{"formula": "4H-SiC", "sg": "P63mc", "case": "W on C's site, 4H polytype, hexagonal (h) C site, neutral, W relaxed off the site, like an interstitial beside a vacancy", "xc": "r2SCAN meta-GGA", "off-centre shift of tungsten relative to the lattice site [Å]": 1.07}